Si solute at the (10$\bar{1}$3)[1$\bar{2}$10] STGB in hcp Ru, substituting for Ru, 1.5 solute atoms per nm² by DFT-r2SCAN => shortest silicon-ruthenium distance 2.45 Å, Bader charge of the Si solute 0.38 e, extra boundary-normal displacement of the grains compared with the clean boundary (positive = expansion) -0.02 Å